Within DFT-HSE06, Ba3Sr(O2)4 (space group Cmmm) is found to have a theoretical band-gap energy of 3.9 eV.
post-spinel NaCrTiO4 was studied in DFT-r2SCAN, where its shear modulus equals 94 GPa and its elastic modulus equals 235 GPa.
KCuIr2S4 (space group R3m) was studied in DFT-HSE06, where its theoretical Eg^dir equals 1.80 eV, its theoretical band gap including spin-orbit coupling equals 1.55 eV, its theoretical density equals 6.97 g cm⁻³ and its energy relative to the most stable decomposition products equals 83 meV per atom.
Within DFT-r2SCAN, BiAlSiO5 (space group P21/c) is found to have a formation enthalpy of -2.6 eV per atom.
Within DFT-r2SCAN, BiAsO3 (space group I41md) is found to have an atomic volume of 17 Å³ per atom.
LiMg6Zn3Be3ScS14 (space group Pm) was studied in DFT-r2SCAN, where its net spin moment equals 0.0 μ_B/atom.
Within r²SCAN+rVV10, a (11-20)-oriented Ti3Os5Ge2 surface (space group R-3m) is found to have a specific surface energy of 3.0 J m-2.
Within DFT-r2SCAN, LiCa7Mg16F48 (space group P1) is found to have a formation enthalpy of -3.8 eV per atom.
Li2HgCl4 (space group Imma) was studied in r²SCAN+rVV10, where its CB to CB+1 separation ΔE at the CBM k-point equals 0.34 eV, its minimum energy spacing between the highest and second-highest valence bands near the band edge equals 0.06 eV, its hole effective mass in the lightest direction equals 0.86 mₑ, its effective hole mass mh* along the direction of largest mass equals 2.70 mₑ, its absolute VBM offset between spin channels equals 0.00 eV and its energy separation between the highest and second-highest valence bands at the VBM k-point equals 0.14 eV.
BaCu2TiS4 (space group Ama2) was studied in r²SCAN+rVV10, where its B0 equals 48 GPa.
Within DFT-r2SCAN, SrNdAlGeO6 (space group P42/m) (remark: 4f moments left out) is found to have a net spin moment of 0.0 μ_B/atom.
Within the study of doping limits (r²SCAN, against HSE06's band edges), 2H-CuScO2 (space group P63/mmc) is found to have a p-type Fermi-level pinning energy above the valence-band maximum of -0.49 eV and an n-type Fermi-level limit below EC of 1.74 eV.